Calculated properties

We ran r2SCAN with HSE06 band edges on a Sb atom occupying a Sr lattice site in Aurivillius-phase SrBi2Ta2O9 in Cmc21 (remark: a further charge may be stable) and found that its highest stable defect charge state is 3 e and its lowest stable charge state q is 1 e. When a F atom occupying an O lattice site in paratellurite (TeO2) is calculated with r2SCAN with HSE06 band edges (remark: this method missed its lab check), the highest stable defect charge state is 1 e and the lowest stable charge state q is -1 e. We ran DD-RSH-CAM on a Ta atom occupying an Al lattice site in YAG (Y3Al5O12) (16a site, CN = 6 (O), d_avg = 1.92 Å) and found that its highest stable defect charge state is 2 e. When interstitial Na in MgAl2O4 spinel in Fd-3m is calculated with hybrid DFT (HSE06) (remark: a lower state may be missing; this method missed its lab check), the highest stable defect charge state is 1 e and the lowest stable charge state q is 0.00 e. We ran hybrid DFT (HSE06) on a Be atom occupying a B lattice site in cubic BAs (remark: not checked against measurements) and found that its highest stable defect charge state is 0.00 e and its lowest stable charge state q is -1 e. We ran hybrid DFT (HSE06) on Al at an interstitial site in 1T-HfS2 in P-3m1 (remark: a further charge may be stable; a lower state may be missing; this method missed its lab check) and found that its highest stable defect charge state is 3 e and its lowest stable charge state q is 0.00 e. When an Er atom occupying a Sn lattice site in rutile SnO2 in P42/mnm is calculated with r2SCAN with HSE06 band edges (remark: a further charge may be stable; this method missed its lab check), the highest stable defect charge state is 0.00 e and the lowest stable charge state q is -1 e. When Cr adatom on free-standing monolayer 2H-MoTe2 is calculated with dielectric-dependent range-separated hybrid r2SCAN, the most positive thermodynamically stable charge is 1 e and the minimum stable defect charge q_min is 0.00 e. When H at an interstitial site in β-Si3N4 is calculated with DD-RSH-CAM (remark: a lower state may be missing; this method missed its lab check), the highest stable defect charge state is 1 e and the lowest stable charge state q is -1 e. When a B atom occupying a Se lattice site in 2H-MoSe2 in P63/mmc is calculated with DD-RSH-CAM, the highest stable defect charge state is 0.00 e and the lowest stable charge state q is -1 e. We ran hybrid DFT (HSE06) on Ta at an interstitial site in trigonal YOF (remark: a lower state may be missing; a further charge may be stable; this method missed its lab check) and found that its highest stable defect charge state is 5 e and its lowest stable charge state q is 0.00 e. When Cl at an interstitial site in ordered InAs0.25P0.75 in P-43m (ordered alloy) is calculated with hybrid DFT (HSE06) (remark: a lower state may be missing; this method missed its lab check), the highest stable defect charge state is 1 e and the lowest stable charge state q is -1 e. We ran r2SCAN with HSE06 band edges on Ir on In's site in ZnInGaO4 in R3m (remark: the carriers may be the host's own; a charge may not be stable) and found that its highest stable defect charge state is 3 e. We ran DD-RSH-CAM on a Ge atom occupying an In lattice site in zinc-blende InP in F-43m (remark: this method missed its lab check) and found that its highest stable defect charge state is 1 e and its lowest stable charge state q is 0.00 e. When Au on Zn's site in zinc-blende ZnSe in F-43m is calculated with r2SCAN with HSE06 band edges (remark: a further charge may be stable; this method missed its lab check), the highest stable defect charge state is 0.00 e and the lowest stable charge state q is -1 e. When a Ge atom occupying a Se lattice site in cadmoselite (CdSe) is calculated with DD-RSH-CAM (remark: a further charge may be stable), the highest stable defect charge state is 4 e and the lowest stable charge state q is -1 e. We ran DD-RSH-CAM on Al on Ge's site in alpha-GeSe in Pnma (remark: this method missed its lab check) and found that its highest stable defect charge state is 1 e and its lowest stable charge state q is -1 e. When a C atom occupying an Al lattice site in YAl3N4 in Cm (atomically ordered alloy, substitution at the 2a Wyckoff site, 4 neighbouring N atoms, average site–N distance 1.96 Å) is calculated with DD-RSH-CAM (remark: a further charge may be stable; this method missed its lab check), the highest stable defect charge state is 1 e and the lowest stable charge state q is -1 e. When interstitial B in zinc-blende InAs in F-43m is calculated with r2SCAN+rVV10 with HSE06 band edges (remark: a charge may not be stable; a lower state may be missing; this method missed its lab check), the highest stable defect charge state is 3 e. We ran r2SCAN with HSE06 band edges on a Mo atom occupying a Hf lattice site in hafnon (HfSiO4) (remark: a further charge may be stable) and found that its highest stable defect charge state is 2 e. We ran r2SCAN+rVV10 with HSE06 band edges on a H atom occupying a Se lattice site in gamma-InSe (3a site, CN = 3 (In), d_avg = 2.65 Å) (remark: a further charge may be stable; this method missed its lab check) and found that its highest stable defect charge state is 1 e and its lowest stable charge state q is -1 e. We ran hybrid DFT (HSE06) on a La atom occupying a Zr lattice site in ordered Hf0.5Zr0.5O2 in P-1 (ordered alloy) (remark: not checked against measurements) and found that its highest stable defect charge state is 1 e and its lowest stable charge state q is -1 e. We ran r2SCAN with HSE06 band edges on a Cl atom occupying an O lattice site in MgO in Fm-3m (remark: a further charge may be stable; this method missed its lab check) and found that its highest stable defect charge state is 1 e and its lowest stable charge state q is 0.00 e. We ran DD-RSH-CAM on Sc on Ge's site in zinc-blende GeSi in F-43m (remark: this method missed its lab check) and found that its highest stable defect charge state is 0.00 e and its lowest stable charge state q is -1 e.